H/Si(111) at a coverage of one H on every top-layer Si atom, etch step (*Si)3SiBr + HF(g) → (*Si)2SiBrF + *SiH (HF breaking the Si-Si back bond), cell area 1.15 nm²
functional: r²SCAN+rVV10
remark: its k-points omit Γ, so the gap may be too wide
energy of the highest occupied state of the initial slab, referenced to vacuum: -5.25 eV
vacuum-aligned LUMO level of the starting slab: -3.82 eV